Simulation summary

tetragonal CaYSb (calcium yttrium antimonide) [I4/mmm]
functional: r2SCAN+rVV10
remark: metallic, and in good metals electrons carry most of the heat
K/μ: 1.41
longitudinal sound velocity vL: 4.62 km s⁻¹
transverse speed of sound: 2.79 km s⁻¹
average speed of sound: 3.08 km s⁻¹
Debye temp.: 300 K
minimum phonon thermal conductivity: 0.61 W/(m·K)

rhombohedral Tl₂YInCl₆ (thallium yttrium indium chloride) [R3]
functional: r2SCAN+rVV10
number of electrons in occupied 5p states per In atom: 0.8
number of electrons in occupied 3p states per Cl atom: 5.4
occupied Cl 3p band center relative to the valence band maximum: -2.60 eV

Cr2Ir [Fd-3m]
functional: r2SCAN
average Bader volume of Cr: 9.3 Å³
average Bader volume of Ir: 17.8 Å³

triclinic C₈H₂₆Br₆O₄S₄Te [P1̄]
functional: r2SCAN+rVV10
volume per atom: 12.8 Å3/atom

monoclinic Ba₂YS₃ (barium yttrium sulfide) [C2/m]
functional: r2SCAN+rVV10
interband part of Im ε(ω) at a photon energy of 0.5 eV: 7.4
interband part of Im ε(ω) at a photon energy of 0.75 eV: 2.1
interband part of Im ε(ω) at a photon energy of 1 eV: 1.2
interband part of Im ε(ω) at a photon energy of 1.25 eV: 0.73
interband part of Im ε(ω) at a photon energy of 1.5 eV: 0.41
interband part of Im ε(ω) at a photon energy of 2 eV: 0.22

monoclinic Cs₄PbO₄ (cesium lead oxide) [P2₁/c]
functional: r2SCAN+rVV10
principal EFG component Vzz at the Pb site: -6.90 ×10²¹ V/m²
quadrupole asymmetry parameter for lead: 1

URuSb [P-62m]
functional: r2SCAN
N_6d(EF) of U in states/(eV·U atom): 0.31
N_5f(EF) of U in states/(eV·U atom): 1.25
N_4d(EF) of Ru in states/(eV·Ru atom): 0.21
N_5s(EF) of Sb in states/(eV·Sb atom): 0.011
N_5p(EF) of Sb in states/(eV·Sb atom): 0.099

scheelite-type NH₄TcO₄
functional: HSE06
computed minimum direct band gap: 4.85 eV
computed band gap including spin-orbit coupling: 4.85 eV

monoclinic Ag₂TaBr₈ (silver tantalum bromide) [P2/m]
functional: r2SCAN+rVV10
reflectivity at 450 nm: 19 %
reflectivity at 550 nm: 23 %
reflectivity at 633 nm: 23 %
reflectivity at 650 nm: 23 %

triclinic Zn₂GaV₃O₁₁ (zinc gallium vanadium oxide) [P1̄]
functional: r2SCAN
stiffness coefficient c11: 218 GPa
stiffness coefficient c12: 105 GPa
stiffness coefficient c13: 112 GPa
stiffness coefficient c22: 210 GPa
stiffness coefficient c23: 101 GPa
stiffness coefficient c33: 181 GPa

hexagonal Hf₃Ti₃GaSb₂ (hafnium titanium gallium antimonide) [P6̄2m]
functional: r2SCAN
L* (CIELAB colour): 75
a* coordinate in CIELAB color space: 4
CIELAB b*: 8
CIELAB chroma C*: 9

orthorhombic ScRh₃Si₂ (scandium rhodium silicide) [Imma]
functional: r2SCAN
volume per atom: 15.2 Å3/atom

Mg6Rh [Cmcm]
functional: r2SCAN
interband part of Im ε(ω) at a photon energy of 3 eV: 8.5
interband part of Im ε(ω) at a photon energy of 5 eV: 2.3

monoclinic Rh₃Te₄ (rhodium telluride) [C2/m]
functional: r2SCAN
N(EF): 0.41 per eV per atom

monoclinic MgTeO₄ [P2₁/c]
functional: r2SCAN
average Bader volume of Mg: 4.7 Å³
average Bader volume of Te: 8.5 Å³
average Bader volume of O: 13.4 Å³

rhombohedral Ti₃RuTe₆ (titanium ruthenium telluride) [R3̄]
functional: r2SCAN
N_3d(EF) of Ti in states/(eV·Ti atom): 0.82
N_4d(EF) of Ru in states/(eV·Ru atom): 0.48
N_5s(EF) of Te in states/(eV·Te atom): 0.010
N_5p(EF) of Te in states/(eV·Te atom): 0.093

La6Ge2PTe3 [C2/m]
functional: r2SCAN+rVV10
heat of formation: -1.64 eV per atom

monoclinic La₃Pd₃Ga intermetallic [C2/m]
functional: r2SCAN
volume per atom: 24.4 Å3/atom

tetragonal CmPoBr [P4/nmm]
functional: r2SCAN+rVV10
average QTAIM charge on Cm: 1.71 e
mean Bader effective charge QB of Po: -0.99 e
mean Bader effective charge QB of Br: -0.71 e

monoclinic C₁₃H₁₈N₂OS [Cc]
functional: r2SCAN+rVV10
volume per atom: 8.7 Å3/atom

monoclinic lithium scandium tungstate (LiScW₂O₈) [C2/c]
functional: r2SCAN
principal EFG component Vzz at the Li site: -0.051 ×10²¹ V/m²
quadrupole asymmetry parameter for lithium: 0.91
magnitude of the Li quadrupole coupling constant: 0.050 MHz
highest ν_NQR(Li): 0.028 MHz
principal EFG component Vzz at the Sc site: 1.96 ×10²¹ V/m²
quadrupole asymmetry parameter for scandium: 0.52

orthorhombic Ba₂Pd intermetallic [Pnnm]
functional: r2SCAN
interband part of Im ε(ω) at a photon energy of 3 eV: 6.0
interband part of Im ε(ω) at a photon energy of 5 eV: 2.1

Sr2UO2N2 [I4/mmm]
functional: r2SCAN
mh (∥ ab): 0.33 mₑ

tetragonal Ni₇SnSb₂ (nickel tin antimonide) [I4/mmm], 121Sb Mössbauer spectrum
functional: r2SCAN
Sb Mössbauer shift δ (w.r.t. InSb): 2.24 mm/s
Sb quadrupole interaction eQV_zz: 3.63 mm/s
principal EFG component Vzz at the Sb site: -8.29 ×10²¹ V/m²
quadrupole asymmetry parameter for antimony: 0.00